With r²SCAN+rVV10, we obtain for TiKPSe<sub>5</sub> in C2/m a ratio of bulk modulus to shear modulus of 2.27, a longitudinal acoustic velocity of 2.80 km s⁻¹, a shear-wave speed c<sub>s</sub> of 1.48 km s⁻¹, a mean acoustic wave velocity of 1.65 km s⁻¹, a θ<sub>D</sub> of 163 K and a lower limit of lattice thermal conductivity of 0.35 W/m·K.